Compound & Case & Functional & Remark & net number of Mo atoms deposited per unit area per cycle at 200 °C [atoms/nm²] & net number of Mo atoms deposited per unit area per cycle at 300 °C [atoms/nm²] \\
\hline
thermal atomic layer deposition of Mo on Mo(110) from MoI$_{4}$ and H$_{2}$O, with MoI$_{4}$ dosed first & doses: 10 Pa for 2 s then 100 Pa for 10 s, with 5 s purges & a mean-field microkinetic model on rev-vdW-DF2 (worse than guessing on published processes) & this model missed its lab check; saturation is unsure, as dense layers rebuild the surface; no growth of Mo, with solid MoO2 favoured; that may be false, as this functional puts deposition too far uphill & 0.00 & 0.00 \\